Computed values

Calculations on Ca_{Si} in 4H-silicon carbide (4H polytype, charge -1, spin 1/2, on the quasi-cubic site of Si, about Cs symmetry, nucleus: Si with 4 C at 1.86 to 1.90 Å, 1.86 Å from the atom with the most spin, mean of 3 alike) with PBEsol on HSE06 geometries (remark: the isotropic part lacks core polarization) yield an isotropic ²⁹Si hyperfine coupling a of 16.2 MHz and an axial ²⁹Si hyperfine coupling b (A∥ = a + 2b) of 0.34 MHz.
With PBEsol on HSE06 geometries, we obtain for Au_{Si}–Te_{Si} in diamond cubic silicon [Fd-3m, cubic] (charge +1, spin 1, about C3v symmetry, nucleus: Si with 4 Si at 2.35 to 2.36 Å, 7.71 Å from the atom with the most spin, mean of 6 alike) (remark: the ground state is unsure; the isotropic part lacks core polarization) an isotropic ²⁹Si hyperfine coupling a of -3.51 MHz and an axial ²⁹Si hyperfine coupling b (A∥ = a + 2b) of -1.15 MHz.